DFT results

1. CuGaSiSe4 (100) [I-4]: DFT (r2SCAN) ionisation energy 5.6 eV
2. SrLaAlO4 (SLAO) [Cmcm], (010)-oriented surface: DFT (r2SCAN) ionisation energy 4.2 eV
3. orthorhombic lanthanum titanium trioxide (001): DFT (r2SCAN) ionisation energy 2.7 eV
4. SrFeIrO6 (11-22) [P312]: DFT (r2SCAN) ionisation energy 5.8 eV
5. schafarzikite-type MnSb2O4 (110): DFT (r2SCAN) ionisation energy 4.6 eV
6. Ag2HgSiSe3S (010) [Pmn2_1]: DFT (r2SCAN) ionisation energy 5.4 eV
7. Dy2O2(CN2) [P-3m1], (01-11)-oriented surface: DFT (r2SCAN) (remark: 4f levels left out) ionisation energy 5.7 eV
8. BaAl2Sb2O7 [R32], (0001) surface: DFT (r2SCAN) ionisation energy 4.8 eV
9. YInTe3 (010) [Ama2]: DFT (r2SCAN) ionisation energy 5.8 eV
10. Ag2HgSiSe2S2 (100) [C2]: r²SCAN+rVV10 ionisation energy 5.2 eV
11. As2Se3 [Pnma], (100) surface: r²SCAN+rVV10 ionisation energy 5.3 eV
12. Fe2P3O10 (010) [P2_1/m]: r²SCAN+U ionisation energy 6.2 eV
13. Sc2O2S (scandium oxysulfide) [P6_3/mmc], (10-10)-oriented surface: r²SCAN+rVV10 ionisation energy 6.0 eV
14. Na4TiO4 (sodium orthotitanate) [P-1], (011)-oriented surface: DFT (r2SCAN) ionisation energy 4.5 eV
15. Ruddlesden-Popper Sr2MnO4 (001): DFT (r2SCAN) ionisation energy 3.7 eV
16. scheelite-type calcium selenate (001): r²SCAN+rVV10 ionisation energy 7.9 eV
17. Cd2TeS (112) [P-4m2]: r²SCAN+rVV10 ionisation energy 5.8 eV
18. ZrNbO4 (20-1) [C2/m]: r²SCAN+rVV10 ionisation energy 4.4 eV
19. YAlN2 (110) [Pmc2_1]: DFT (r2SCAN) ionisation energy 3.4 eV
20. Rb3Mn2Br7 (001) [I4/mmm]: DFT (r2SCAN) ionisation energy 5.4 eV
21. BaMg2P2 [P-3m1], (10-11) surface: r²SCAN+rVV10 ionisation energy 3.8 eV
22. CsSb2F7 (11-1) [C2/c]: DFT (r2SCAN) ionisation energy 7.1 eV
23. cubic sodium selenoantimonate (110): r²SCAN+rVV10 ionisation energy 4.7 eV
24. Ge3Te2Se (10-12) [P-3m1]: r²SCAN+rVV10 ionisation energy 4.4 eV
25. brownmillerite Sr2In2O5 (010): DFT (PBEsol) ionisation energy 5.6 eV
26. AgAuF4 (silver tetrafluoroaurate) [I4/mcm], (100)-oriented surface: DFT (r2SCAN) ionisation energy 7.3 eV
27. Hf2TiO6 (110) [P4_2/mnm]: DFT (r2SCAN) ionisation energy 7.8 eV
28. AgCdVO4 (121) [Pnma]: r²SCAN+rVV10 ionisation energy 6.4 eV
29. SrSn3Se4 (01-18) [R-3m]: r²SCAN+rVV10 ionisation energy 4.3 eV
30. Y2ZnO4 [Fd-3m], (100) surface: DFT (r2SCAN) ionisation energy 5.1 eV
31. KAlTe2 [I4/mcm], (110) surface: r²SCAN+rVV10 ionisation energy 3.4 eV
32. Ca2CdP2 (130) [Cmc2_1]: DFT (r2SCAN) ionisation energy 3.7 eV